Calculated properties

Calculations on Pt$_{2}$IrRh$_{2}$Co$_{2}$ (C2/m) with DFT-r2SCAN yield an elastic constant (C11) of 401 GPa, an elastic constant (C12) of 199 GPa, an elastic constant (C13) of 150 GPa, an elastic constant (C22) of 317 GPa, an elastic constant (C23) of 216 GPa and an elastic constant (C33) of 387 GPa.
Calculations on Pt$_{2}$TiHf$_{3}$N (Immm) with DFT-r2SCAN yield a mean Bader charge (Hf) of 1.81 e, a mean Bader charge (Ti) of 1.54 e, a mean Bader charge (Pt) of -2.53 e and a mean Bader charge (N) of -1.92 e.
Calculations on C$_{12}$H$_{24}$MnN$_{10}$O$_{10}$ (P$\bar{1}$) with r2SCAN+rVV10 yield a bulk modulus of 20 GPa.
Calculations on CrAc$_{2}$TeO$_{8}$ (P$\bar{1}$) with DFT-r2SCAN yield an electron density of states mass of 11 m_e, an effective density of conduction states at 300 K of 9.2e+20 per cm³, a distance to the next conduction band of its spin of 0.92 eV, a hole mass of 7.5 m_e, a hole density of states mass of 6.5 m_e and an effective density of valence states at 300 K of 4.1e+20 per cm³.
With DFT-r2SCAN, we obtain for GaNi$_{2}$Ba (R$\bar{3}$m) an interband ε2 (3 eV) of 8.8 and an interband ε2 (5 eV) of 4.0.
With DFT-r2SCAN, we obtain for Sc3Hf (Imm2) a field gradient Vzz (Hf) of -11.5 ×10²¹ V/m², a field gradient's asymmetry (Hf) of 0.72, a quadrupole coupling size (Hf) of 934 MHz and a highest NQR line (Hf) of 189 MHz.
Calculations on Co$_{2}$Te$_{2}$BrCl (Pmm2) with r2SCAN+rVV10 yield a quadrupole coupling size (Cl) of 19.5 MHz and a highest NQR line (Cl) of 10.2 MHz.
With r2SCAN+rVV10, we obtain for CuN$_{4}$O$_{10}$ (P2$_{1}$/m) a bulk over shear modulus of 1.87, a longitudinal sound speed of 4.10 km/s, a transverse sound speed of 2.29 km/s, a mean sound speed of 2.55 km/s, a Debye temperature of 336 K and a minimum lattice thermal conductivity of 0.95 W/(m K).
With DFT-r2SCAN, we obtain for CoZr$_{3}$B$_{7}$ (Cmcm) a states at the Fermi level of 0.28 per eV per atom.
Calculations on Na2Cl3F6 (C2/c) with r2SCAN shifted to the HSE06 gap yield a refractive index at 589 nm (along a) of 0.09, a refractive index at 589 nm (along b) of 1.38 and a refractive index at 589 nm (perpendicular to the ab plane) of 2.10.
With DFT-HSE06, we obtain for NbP$_{2}$O$_{7}$ (P2$_{1}$) a sizes of the largest moments within atomic spheres (Nb) of 0.50 μB.
Calculations on Mn$_{5}$WP$_{6}$O$_{24}$ (P1) with r2SCAN+U yield a bulk over shear modulus of 2.59, a longitudinal sound speed of 6.31 km/s, a transverse sound speed of 3.19 km/s, a mean sound speed of 3.58 km/s, a Debye temperature of 457 K and a minimum lattice thermal conductivity of 1.3 W/(m K).